Calculated properties

Compound  Symmetry  System  Method  Band gap of the HSE06 run from which G0W0 starts [eV]
CsTiO2  I-42d  start: HSE06  DFT (HSE06)  1.95
orthorhombic CuSrO2  -  -  DFT (HSE06)  3.33